DFT results

With r2SCAN on HSE06 geometries, we obtain for S on O's site next to Ta on Hf's site in monoclinic HfO2 [P21/c] (charge 0, spin 1/2, on the O site with 3 Hf at a mean 2.08 Å, about C1 symmetry, nucleus: O with 1 Ta at 2.11 Å and 3 Hf at 2.15 to 2.24 Å, 2.11 Å from the atom with the most spin) (remark: in a test radical the isotropic part was over 25% off the all-electron value) an isotropic hyperfine parameter a for ¹⁷O of -3.10 MHz and a ¹⁷O anisotropic HFCC A_aniso (A∥ = A_iso + 2A_aniso) of -3.05 MHz. Calculations on the Ge_Al-C_O associate in α-Al2O3 (charge +1, spin 1, about C1 symmetry, nucleus: O with 4 Al at 1.86 to 2.00 Å, 2.65 Å from the atom with the most spin) with PBEsol on HSE06 geometries yield an isotropic hyperfine parameter a for ¹⁷O of -7.72 MHz, a ¹⁷O anisotropic HFCC A_aniso (A∥ = A_iso + 2A_aniso) of -5.52 MHz, a ¹⁷O quadrupolar coupling constant CQ of 1.78 MHz and a net unpaired spin inside the atomic Voronoi polyhedron of 0.066 electrons.